amorphous InGaZnO4 (cooled at 270 K/ps), O atom (bonded to 2 In and 1 Zn; 2.84 Å from the defect) at an O vacancy (charge 0; the missing O was bonded to 2 In and 1 Ga; nearest metals Ga at 1.7 Å, In at 2.0 Å, In at 2.5 Å, Zn at 2.9 Å and In at 3.0 Å) by LAK on r²SCAN geometries (remark: such values missed their lab check; a learned potential made the glass) -> nuclear quadrupole coupling constant C_Q of ¹⁷O 4.64 MHz
amorphous oxide with a metal composition of In:Ga:Zn = 4:2:3, O atom (bonded to 4 In; 3.88 Å from the defect) at an O vacancy holding two H (charge +2; as one H on metal and a hydroxyl; the missing O was bonded to 4 In; nearest metals In at 2.1 Å, In at 2.3 Å, In at 2.6 Å, In at 2.6 Å and In at 3.3 Å) by LAK on r²SCAN geometries (remark: such values missed their lab check; a learned potential made the glass) -> nuclear quadrupole coupling constant C_Q of ¹⁷O 3.02 MHz